First-principles data

| formula | space group | case | functional | remark | result |
|---|---|---|---|---|---|
| TaDyO₄ | P2/c, no. 13 | uniaxial strain ∥ [010]: -3% | CHGNet 0.3.0 (machine-learned potential) | not the ground state | strain energy 3.820 meV per atom; uniaxial stress (+ tensile, − compressive) -3.302 GPa |
| Al₂Nb₃TiC₂ | P3m1, no. 156 | +1.2% biaxial strain parallel to (0001) | PET-MAD-S 1.6 (machine-learned potential) | - | strain energy 3.792 meV per atom; direction-averaged in-plane stress σ_ip (positive for tension) 3.506 GPa |
| AlGaInN₃ | P3m1, no. 156 | +0.75% biaxial strain parallel to (0001) | DFT (PBE) | - | strain energy 1.228 meV per atom; direction-averaged in-plane stress σ_ip (positive for tension) 2.379 GPa |
| w-BN | P63mc | +0.5% biaxial strain in the (10-10) plane | GFN1-xTB (tight binding) | - | strain energy 0.926 meV per atom; direction-averaged in-plane stress σ_ip (positive for tension) 4.977 GPa |
| TiSi₃O₈ | P3m1, no. 156 | +3% biaxial strain parallel to (10-10) | SevenNet-l3i5 (machine-learned potential) | - | strain energy 18.89 meV per atom; direction-averaged in-plane stress σ_ip (positive for tension) 5.337 GPa |
| ordered W₀.₅Mo₀.₅O₃ | - | ultrathin sheet, strained +1.5% along both in-plane axes | PET-MAD-S 1.6 (machine-learned potential) | - | strain energy 6.820 meV per atom; average in-plane stress σ_2D (+ tensile, − compressive) 4.117 N/m |
| ordered Hf₀.₅Zr₀.₅Sn₀.₅Si₀.₅O₄ | Pmmm, no. 47 | +6.75% shear deformation between [010] and [100] | SevenNet-0 (machine-learned potential) | - | strain energy 20.59 meV per atom; σ_shear 8.392 GPa |
| Cu₁₀HfSr | P6/mmm, no. 191 | +1.5% biaxial strain parallel to (10-10) | DFT (PBEsol) | - | strain energy 3.008 meV per atom |